Calculated properties

With rev-vdW-DF2+U, we obtain for hafnium titanate in I41/a (remark: doubtful: it includes the strain energy of another functional's geometry) a mixing enthalpy with respect to P42/nmc HfO2 and P42/nmc TiO2 of -44.83 meV/atom.